Calculated properties

| formula | system | functional | remark | result |
|---|---|---|---|---|
| amorphous HfO2 with 6.7 OH per nm² | band of the rock of CH3 bonded to Si (the 3rd highest in wavenumber of 3 such; one mode per cell) at the reacting site after the step O-H* + SiMe3(NMe2) → O-SiMe3* + HNMe2, 1.2 nm² cell | PBEsol | not checked against measurements; one small patch, and a learned potential made the glass; the product may have lower forms | I$_{IR}$ per cell (E ⊥ surface) 0.3 km/mol |
| SiO$_2$(101) (α-cristobalite, 4.9 single silanols/nm²) | band of the bend of OH bonded to Si (mixed with the Si-O stretch of OH bonded to Si; motion of the slab's own bonds; the lower in wavenumber of 2 such; 2 modes per cell) at the reacting site after the step O-SiMe3* + MoO2Cl2 → O-MoO2Cl* + SiMe3Cl (earlier: SiMe3(NMe2) binds at O-H and loses NMe2 as HNMe2), 1.6 nm² cell | r²SCAN+rVV10 | not checked against measurements; the product may have lower forms; less sure, as it couples to atoms that were held | I$_{IR}$ per cell (E ⊥ surface) 54 km/mol |
| amorphous InGaZnO$_4$ surface model (OH coverage = 6.9 nm⁻²) | band of the antisymmetric Zn-O stretch of O bonded to Hf and two Zn (one mode per cell) at the reacting site before the step O-H* + O-HfCl3* → (O)2HfCl2* + HCl (earlier: HfCl4 binds at O-H and loses Cl as HCl), 1.2 nm² cell | PBEsol | not checked against measurements; one small patch, and a learned potential made the glass; less sure, as it couples to atoms that were held | I$_{IR}$ per cell (E ⊥ surface) 0.4 km/mol |
| adsorbate-free α-Al$_2$O$_3$(0001) | band of the antisymmetric C-H stretch of CH3 bonded to N (the lower in wavenumber of 2 such; 2 modes per cell) at the reacting site after the step SiMe2(NMe2)2 → SiMe2(NMe2)* + NMe2*, 1.4 nm² cell | PBEsol | not checked against measurements; other bonds also changed, which the equation doesn't show; the product may have lower forms; rough, from few k-points | IR intensity per cell summed over both in-plane directions 29 km/mol |
| β-Ga$_2$O$_3$(010) with no adsorbed species | band of the antisymmetric deformation of CH3 bonded to N (4 modes per cell) at the reacting site after the step SiMe3(NMe2) → SiMe3* + NMe2*, 1.4 nm² cell | PBEsol | not checked against measurements; the product may have lower forms | I$_{IR}$ per cell (E ⊥ surface) 8.3 km/mol |
| pristine Mo(110) | band of the Ga-C stretch of CH3 bonded to Ga (one mode per cell) at the reacting site after the step GaMe3 → GaMe2* + Me*, 1.1 nm² cell | r²SCAN+rVV10 | not checked against measurements; the product may have lower forms | I$_{IR}$ per cell (E ⊥ surface) 5.8 km/mol |
| clean 2×1-reconstructed Si$_{0.25}$Ge$_{0.75}$(001) surface | band of the antisymmetric deformation of CH3 bonded to Si (2 modes per cell) at the reacting site after the step SiH3CH3(g) → SiH2CH3* + H* (at the two atoms of one dimer (bare Si and bare Si)), 2.5 nm² cell | rev-vdW-DF2 | not checked against measurements; the product may have lower forms | I$_{IR}$ per cell (E ⊥ surface) 4.1 km/mol |
| bare AlN(10$\bar{1}$0) surface | band of the Al-N stretch of N bonded to Al and two C (mixed with the symmetric N-C stretch of CH3 bonded to N; one mode per cell) at the reacting site after the step SiMe3(NMe2) → SiMe3* + NMe2*, 0.9 nm² cell | r²SCAN+rVV10 | not checked against measurements; the product may have lower forms | I$_{IR}$ per cell (E ⊥ surface) 3.6 km/mol |
| bare Al(111) | band of the Al-Mo stretch of Mo bonded to four Al, two Cl and O (mixed with the motion of the slab's own bonds; one mode per cell) at the reacting site after the step MoO2Cl2 → MoOCl2* + O*, 1.1 nm² cell | r²SCAN+rVV10 | not checked against measurements; the product may have lower forms; less sure, as it couples to atoms that were held | I$_{IR}$ per cell (E ⊥ surface) 0.3 km/mol |
| pristine Ru(0001) | band of the S-C stretch of CH2 bonded to C and S (one mode per cell) at the reacting site after the step EtSH → SEt* + H* (EtSH dissociates at a bond to H), 1.0 nm² cell | r²SCAN+rVV10 | not checked against measurements; the product may have lower forms | I$_{IR}$ per cell (E ⊥ surface) 0.8 km/mol |
| Si(110) surface with all other sites capped by H | band of the bend of SiH bonded to three Si (2 modes per cell) beside the reacting site before the step Si2H6(g) → SiH3* + SiH3* (at two bonded surface atoms (bare Si and bare Ge)), 1.3 nm² cell | PBEsol | not checked against measurements | I$_{IR}$ per cell (E ⊥ surface) 0.8 km/mol |
| pristine Rh(111) | band of the Rh-O stretch of O bonded to Mo and Rh (one mode per cell) at the reacting site after the step MoO2Cl* → MoO2* + Cl* (earlier: MoO2Cl2 dissociates at its bond to Cl), 1.0 nm² cell | PBEsol | not checked against measurements; the product may have lower forms | I$_{IR}$ per cell (E ⊥ surface) 4.7 km/mol |
| diamond C(111):H surface (one H per top-layer C) | band of the torsion of CH3 bonded to N (the higher in wavenumber of 2 such; 3 modes per cell) at the reacting site after the step C-H* + Hf(NMe2)4 → C-Hf(NMe2)3* + HNMe2, 0.9 nm² cell | PBEsol | not checked against measurements; the product may have lower forms | I$_{IR}$ per cell (E ⊥ surface) 7.2 km/mol |
| (0001)-oriented β-Si$_3$N$_4$ with 6.0 NH$_2$ and 6.0 NH surface species per nm² | band of the twist of NH2 bonded to Hf and Si (mixed with the wag of NH2 bonded to Hf and Si; one mode per cell) at the reacting site after the step N-H* + HfI4 → N-HfI3* + HI, 1.5 nm² cell | r²SCAN+rVV10 | not checked against measurements; the product may have lower forms | I$_{IR}$ per cell (E ⊥ surface) 3.7 km/mol |
| Ge(001)-2×1 surface without adsorbates | band of the rock of GeH3 bonded to Ge (2 modes per cell) at the reacting site after the step GeH4(g) → GeH3* + H* (at the two atoms of one dimer (bare Ge and bare Ge)), 2.6 nm² cell | PBEsol | not checked against measurements; the product may have lower forms; rough, from few k-points | IR intensity per cell summed over both in-plane directions 14 km/mol |
| Si$_{0.5}$Ge$_{0.5}$(100)-(2×1) at 1 ML H coverage (one H on each dimer atom) | band of the bend of GeH bonded to three Si (2 modes per cell) at the reacting site after the step Si-H* + Hf(NEtMe)4 → Si-Hf(NEtMe)3* + HNEtMe, 1.2 nm² cell | r²SCAN+rVV10 | not checked against measurements; one random arrangement of the alloy; the product may have lower forms | I$_{IR}$ per cell (E ⊥ surface) 0.5 km/mol |